At the HSE06 hybrid DFT level, ZnIrBr6 (space group P-3) shows a near-Fermi-level density of states (DOS, window half-width ≈ 0.4 eV) of 0.321 states/eV per atom.
At the DFT (PBEsol) level, Nb2VPt (space group P4_2/mmc, No. 131) (↑↓↑↓ spin stacking of (001) planes) shows a near-Fermi-level density of states (DOS, window half-width ≈ 0.4 eV) of 1.101 states/eV per atom, a maximum site-projected spin moment of 0.669 Bohr magnetons and a relative energy vs. FM start of -11.23 meV per V atom.
According to DFT (PBEsol), FeRu2 (space group I4/mmm) has a near-Fermi-level density of states (DOS, window half-width ≈ 0.4 eV) of 1.084 states/eV per atom, a maximum site-projected spin moment of 1.877 Bohr magnetons and an orbital contribution to the magnetic moment of the most magnetic element of 0.058 Bohr magnetons.
According to optB86b-vdW, HfTiTa2Si8 (space group P2, No. 3) (+6.75% shear, axes [001] and [010]) has a near-Fermi-level density of states (DOS, window half-width ≈ 0.4 eV) of 0.283 states/eV per atom, an E_strained − E_unstrained of 20.29 meV/atom and a shear stress τ of 6.490 GPa.
At the DFT-LDA level, Y7Ir2Te2 (space group Imm2, No. 44) (ε_biax = +1.5% in the (010) plane) shows a near-Fermi-level density of states (DOS, window half-width ≈ 0.4 eV) of 0.851 states/eV per atom.
According to DFT (PBEsol), Ag5PdAl9 (space group R3) has a near-Fermi-level density of states (DOS, window half-width ≈ 0.4 eV) of 0.277 states/eV per atom.
At the DFT (PBEsol) level, Ta11Mn (space group Cmmm, No. 65) shows a near-Fermi-level density of states (DOS, window half-width ≈ 0.4 eV) of 1.154 states/eV per atom.
At the HSE06 hybrid DFT level, Co2Cu5Ni5 (space group C2/m, No. 12) (ε_biax = -0.75% in the (001) plane) (remark: doubtful: the average over energy may be far from the value at the Fermi level itself, and can even change the other way) shows a near-Fermi-level density of states (DOS, window half-width ≈ 0.4 eV) of 0.264 states/eV per atom.
According to MN15-L, Cu4Sb6N12O (space group I-43m, No. 217) has a near-Fermi-level density of states (DOS, window half-width ≈ 0.4 eV) of 0.610 states/eV per atom.
At the HSE06 hybrid DFT level, CrCoPt6 (space group P4mm, No. 99) (+2% (001) biaxial strain, out-of-plane dimension fixed) shows a near-Fermi-level density of states (DOS, window half-width ≈ 0.4 eV) of 0.599 states/eV per atom and a maximum site-projected spin moment of 3.500 Bohr magnetons.
According to SG4, SrCa3Hf4Sb8 (space group R-3m, No. 166) (pressure: 2 GPa) has a near-Fermi-level density of states (DOS, window half-width ≈ 0.4 eV) of 0.259 states/eV per atom.
At the DFT (PBEsol) level, epsilon1-Cu3Ge (space group Pmmn, No. 59) shows a near-Fermi-level density of states (DOS, window half-width ≈ 0.4 eV) of 0.270 states/eV per atom.